Calculated properties

ZrNi4Al8 (I4/mmm) | r²SCAN | plasma frequency ωp: 3.92 eV | RMS Fermi velocity: 4.23 ×10⁵ m/s | electrical resistivity times electron MFP: 15.0 ×10⁻¹⁶ Ω m² | min. plasma freq.: 3.83 eV | largest principal plasma frequency: 4.10 eV | ρλ along the most favorable axis: 13.1 ×10⁻¹⁶ Ω m²
MgIrPtZn (F-43m) | r²SCAN | plasma frequency ωp: 6.73 eV | RMS Fermi velocity: 9.54 ×10⁵ m/s | electrical resistivity times electron MFP: 10.6 ×10⁻¹⁶ Ω m²
monoclinic Sr3AgBi3 (#12) | r2SCAN+rVV10 | plasma frequency ωp: 1.64 eV | RMS Fermi velocity: 6.06 ×10⁵ m/s | electrical resistivity times electron MFP: 117 ×10⁻¹⁶ Ω m² | min. plasma freq.: 0.82 eV | largest principal plasma frequency: 2.25 eV | ρλ along the most favorable axis: 63.2 ×10⁻¹⁶ Ω m²
monoclinic Y5TaN6 (#12) | r²SCAN | plasma frequency ωp: 4.64 eV | RMS Fermi velocity: 7.77 ×10⁵ m/s | electrical resistivity times electron MFP: 18.1 ×10⁻¹⁶ Ω m² | min. plasma freq.: 4.44 eV | largest principal plasma frequency: 4.78 eV | ρλ along the most favorable axis: 17.3 ×10⁻¹⁶ Ω m²
monoclinic Nb4Co2In5 (#10) | r²SCAN | plasma frequency ωp: 1.89 eV | RMS Fermi velocity: 2.78 ×10⁵ m/s | electrical resistivity times electron MFP: 45.9 ×10⁻¹⁶ Ω m² | min. plasma freq.: 1.75 eV | largest principal plasma frequency: 2.12 eV | ρλ along the most favorable axis: 35.5 ×10⁻¹⁶ Ω m²
Sr3Cd8Ge4 (I4/mmm) | r²SCAN | plasma frequency ωp: 3.91 eV | RMS Fermi velocity: 8.17 ×10⁵ m/s | electrical resistivity times electron MFP: 27.5 ×10⁻¹⁶ Ω m² | min. plasma freq.: 1.79 eV | largest principal plasma frequency: 4.61 eV | ρλ along the most favorable axis: 19.9 ×10⁻¹⁶ Ω m²
rhombohedral CrMn4Co10Ge5 (#166) | r²SCAN | plasma frequency ωp: 3.13 eV | RMS Fermi velocity: 3.86 ×10⁵ m/s | electrical resistivity times electron MFP: 21.2 ×10⁻¹⁶ Ω m² | min. plasma freq.: 2.34 eV | largest principal plasma frequency: 3.46 eV | ρλ along the most favorable axis: 17.2 ×10⁻¹⁶ Ω m²
tetragonal Y4Rh3Au (#123) | r²SCAN | plasma frequency ωp: 4.74 eV | RMS Fermi velocity: 5.76 ×10⁵ m/s | electrical resistivity times electron MFP: 13.9 ×10⁻¹⁶ Ω m² | min. plasma freq.: 4.69 eV | largest principal plasma frequency: 4.86 eV | ρλ along the most favorable axis: 13.2 ×10⁻¹⁶ Ω m²
cubic LaSc3Co (#221) | r²SCAN | plasma frequency ωp: 2.75 eV | RMS Fermi velocity: 2.77 ×10⁵ m/s | electrical resistivity times electron MFP: 18.9 ×10⁻¹⁶ Ω m²
monoclinic MgPdSi (#14) | r²SCAN | plasma frequency ωp: 3.81 eV | RMS Fermi velocity: 5.95 ×10⁵ m/s | electrical resistivity times electron MFP: 21.3 ×10⁻¹⁶ Ω m² | min. plasma freq.: 3.59 eV | largest principal plasma frequency: 4.20 eV | ρλ along the most favorable axis: 17.6 ×10⁻¹⁶ Ω m²
tetragonal Mg6InGa (#123) | r²SCAN | plasma frequency ωp: 7.41 eV | RMS Fermi velocity: 10.9 ×10⁵ m/s | electrical resistivity times electron MFP: 10.1 ×10⁻¹⁶ Ω m² | min. plasma freq.: 7.23 eV | largest principal plasma frequency: 7.50 eV | ρλ along the most favorable axis: 9.87 ×10⁻¹⁶ Ω m²
tetragonal MgFe4B4 (#86) | r²SCAN | plasma frequency ωp: 0.53 eV | RMS Fermi velocity: 0.90 ×10⁵ m/s | electrical resistivity times electron MFP: 175 ×10⁻¹⁶ Ω m² | min. plasma freq.: 0.48 eV | largest principal plasma frequency: 0.56 eV | ρλ along the most favorable axis: 161 ×10⁻¹⁶ Ω m²
hexagonal Sc3Ru2In3 (#189) | r²SCAN | plasma frequency ωp: 3.78 eV | RMS Fermi velocity: 3.72 ×10⁵ m/s | electrical resistivity times electron MFP: 14.7 ×10⁻¹⁶ Ω m² | min. plasma freq.: 3.74 eV | largest principal plasma frequency: 3.80 eV | ρλ along the most favorable axis: 14.6 ×10⁻¹⁶ Ω m²
rhombohedral Ca4Pu3RuN8 (#166) | r²SCAN | plasma frequency ωp: 0.64 eV | RMS Fermi velocity: 1.05 ×10⁵ m/s | electrical resistivity times electron MFP: 140 ×10⁻¹⁶ Ω m² | min. plasma freq.: 0.31 eV | largest principal plasma frequency: 0.76 eV | ρλ along the most favorable axis: 104 ×10⁻¹⁶ Ω m²
tetragonal Sc4BiSb2 (#122) | r²SCAN | plasma frequency ωp: 1.00 eV | RMS Fermi velocity: 1.84 ×10⁵ m/s | electrical resistivity times electron MFP: 98.1 ×10⁻¹⁶ Ω m² | min. plasma freq.: 0.99 eV | largest principal plasma frequency: 1.01 eV | ρλ along the most favorable axis: 94.6 ×10⁻¹⁶ Ω m²
orthorhombic La5CoSi2 (#55) | r²SCAN | plasma frequency ωp: 2.04 eV | RMS Fermi velocity: 2.56 ×10⁵ m/s | electrical resistivity times electron MFP: 32.6 ×10⁻¹⁶ Ω m² | min. plasma freq.: 1.80 eV | largest principal plasma frequency: 2.37 eV | ρλ along the most favorable axis: 25.8 ×10⁻¹⁶ Ω m²
orthorhombic Ba6RhAu2 (#58) | r²SCAN | plasma frequency ωp: 1.78 eV | RMS Fermi velocity: 3.19 ×10⁵ m/s | electrical resistivity times electron MFP: 54.1 ×10⁻¹⁶ Ω m² | min. plasma freq.: 1.71 eV | largest principal plasma frequency: 1.88 eV | ρλ along the most favorable axis: 47.9 ×10⁻¹⁶ Ω m²
rhombohedral SrIrO3 (#167) | r²SCAN | plasma frequency ωp: 2.22 eV | RMS Fermi velocity: 2.47 ×10⁵ m/s | electrical resistivity times electron MFP: 26.5 ×10⁻¹⁶ Ω m² | min. plasma freq.: 2.11 eV | largest principal plasma frequency: 2.28 eV | ρλ along the most favorable axis: 25.3 ×10⁻¹⁶ Ω m²
monoclinic Ba4PdSn (#15) | r²SCAN | plasma frequency ωp: 1.47 eV | RMS Fermi velocity: 2.28 ×10⁵ m/s | electrical resistivity times electron MFP: 56.7 ×10⁻¹⁶ Ω m² | min. plasma freq.: 1.19 eV | largest principal plasma frequency: 1.68 eV | ρλ along the most favorable axis: 47.0 ×10⁻¹⁶ Ω m²
rhombohedral Ca3Ni7Ga2 (#166) | r²SCAN | plasma frequency ωp: 2.91 eV | RMS Fermi velocity: 2.79 ×10⁵ m/s | electrical resistivity times electron MFP: 17.3 ×10⁻¹⁶ Ω m² | min. plasma freq.: 2.32 eV | largest principal plasma frequency: 3.83 eV | ρλ along the most favorable axis: 11.4 ×10⁻¹⁶ Ω m²
hexagonal ZrOsAs (#189) | r²SCAN | plasma frequency ωp: 3.05 eV | RMS Fermi velocity: 2.72 ×10⁵ m/s | electrical resistivity times electron MFP: 16.2 ×10⁻¹⁶ Ω m² | min. plasma freq.: 2.04 eV | largest principal plasma frequency: 4.41 eV | ρλ along the most favorable axis: 7.88 ×10⁻¹⁶ Ω m²
hexagonal La10Bi3Sb3 (#189) | r2SCAN+rVV10 | plasma frequency ωp: 2.17 eV | RMS Fermi velocity: 3.19 ×10⁵ m/s | electrical resistivity times electron MFP: 39.0 ×10⁻¹⁶ Ω m² | min. plasma freq.: 1.73 eV | largest principal plasma frequency: 2.85 eV | ρλ along the most favorable axis: 25.5 ×10⁻¹⁶ Ω m²
Sc6Te2S (C2/m) | r²SCAN | plasma frequency ωp: 2.26 eV | RMS Fermi velocity: 2.48 ×10⁵ m/s | electrical resistivity times electron MFP: 25.6 ×10⁻¹⁶ Ω m² | min. plasma freq.: 1.43 eV | largest principal plasma frequency: 2.96 eV | ρλ along the most favorable axis: 15.1 ×10⁻¹⁶ Ω m²
orthorhombic Y2Rh5Ga4 (#69) | r²SCAN | plasma frequency ωp: 3.38 eV | RMS Fermi velocity: 4.10 ×10⁵ m/s | electrical resistivity times electron MFP: 20.1 ×10⁻¹⁶ Ω m² | min. plasma freq.: 2.06 eV | largest principal plasma frequency: 5.01 eV | ρλ along the most favorable axis: 10.7 ×10⁻¹⁶ Ω m²
tetragonal HfPd5Sb (#123) | r²SCAN | plasma frequency ωp: 2.55 eV | RMS Fermi velocity: 3.73 ×10⁵ m/s | electrical resistivity times electron MFP: 31.2 ×10⁻¹⁶ Ω m² | min. plasma freq.: 2.18 eV | largest principal plasma frequency: 2.72 eV | ρλ along the most favorable axis: 26.1 ×10⁻¹⁶ Ω m²
Y3Cu2 (Cmmm) | r²SCAN | plasma frequency ωp: 2.98 eV | RMS Fermi velocity: 3.21 ×10⁵ m/s | electrical resistivity times electron MFP: 19.8 ×10⁻¹⁶ Ω m² | min. plasma freq.: 2.49 eV | largest principal plasma frequency: 3.25 eV | ρλ along the most favorable axis: 17.0 ×10⁻¹⁶ Ω m²
Rh5Zn2InB2 (P4/mbm) | r²SCAN | plasma frequency ωp: 4.12 eV | RMS Fermi velocity: 5.71 ×10⁵ m/s | electrical resistivity times electron MFP: 17.2 ×10⁻¹⁶ Ω m² | min. plasma freq.: 3.14 eV | largest principal plasma frequency: 5.59 eV | ρλ along the most favorable axis: 9.43 ×10⁻¹⁶ Ω m²
orthorhombic MgCoSi (#62) | r²SCAN | plasma frequency ωp: 3.54 eV | RMS Fermi velocity: 3.52 ×10⁵ m/s | electrical resistivity times electron MFP: 14.7 ×10⁻¹⁶ Ω m² | min. plasma freq.: 3.02 eV | largest principal plasma frequency: 4.39 eV | ρλ along the most favorable axis: 9.92 ×10⁻¹⁶ Ω m²
In2Rh3O8 (C2/m) | r²SCAN | plasma frequency ωp: 0.74 eV | RMS Fermi velocity: 0.87 ×10⁵ m/s | electrical resistivity times electron MFP: 85.6 ×10⁻¹⁶ Ω m² | min. plasma freq.: 0.59 eV | largest principal plasma frequency: 0.93 eV | ρλ along the most favorable axis: 54.3 ×10⁻¹⁶ Ω m²
trigonal LiMnTeO6 (#149) | r²SCAN | plasma frequency ωp: 1.40 eV | RMS Fermi velocity: 1.37 ×10⁵ m/s | electrical resistivity times electron MFP: 36.8 ×10⁻¹⁶ Ω m² | min. plasma freq.: 1.11 eV | largest principal plasma frequency: 1.85 eV | ρλ along the most favorable axis: 23.5 ×10⁻¹⁶ Ω m²
CuTi5S10 (P-1) | r²SCAN | plasma frequency ωp: 2.01 eV | RMS Fermi velocity: 2.72 ×10⁵ m/s | electrical resistivity times electron MFP: 35.9 ×10⁻¹⁶ Ω m² | min. plasma freq.: 1.34 eV | largest principal plasma frequency: 2.28 eV | ρλ along the most favorable axis: 28.6 ×10⁻¹⁶ Ω m²
Ti4ZnAlC2 (P-6m2) | r²SCAN | plasma frequency ωp: 3.93 eV | RMS Fermi velocity: 4.12 ×10⁵ m/s | electrical resistivity times electron MFP: 14.1 ×10⁻¹⁶ Ω m² | min. plasma freq.: 1.79 eV | largest principal plasma frequency: 4.64 eV | ρλ along the most favorable axis: 10.4 ×10⁻¹⁶ Ω m²